Sr3Ta2TiO9 (P-3m1), neutral Ta vacancy, 30-atom cell
functional: vdW-DF-cx
N(E) within ~0.4 eV of E_F: 0.420 states/eV per atom

Bi₂Sb₂S₃Se₃ (Pmc2₁, #26), 2D sheet, 2L
functional: r2SCAN+D3(BJ)
average electron effective mass: 0.25 m_0

Mg2Cd3ZnS6 (P3m1), Cu substituting for Cd (site 1 of 3), 1 in 12
functional: GGA-PBEsol
remark: doubtful: the moment doesn't fit the electron count, so bands are partly filled on this k-mesh
calculated widest band gap in the vicinity of the Fermi level: 1.403 eV
calculated ε(lowest unoccupied) − ε(highest occupied): 0.000 eV

TiSnSb (titanium tin antimonide) (Fddd, #70)
functional: HSE12
N(E) within ~0.4 eV of E_F: 0.363 states/eV per atom